Computed values

Crystal & Case & Method & Remark & Centroid of the second-lowest Ta d resonance in the conduction band, measured from the valence band maximum [eV] & Minimum energy of the second-lowest Ta d band within the conduction band, measured from the valence-band edge [eV] & E_top of the second-lowest Ta d conduction-band level − E_VBM [eV] & Filling of the second-lowest Ta d level in the conduction band [%] & Ta weight of the second-lowest Ta d level in the CB [%] \\
\hline
Zn2SnO4 (P4122) with 25% Ta substitution for Sn (3.1×10²¹ cm⁻³) & periodically repeated neutral dopants, lattice constants fixed at the undoped r2SCAN values, no SOC & DFT (r2SCAN) & not checked against measurements & 4.51 & 4.00 & 5.07 & 0.0 & 64 \\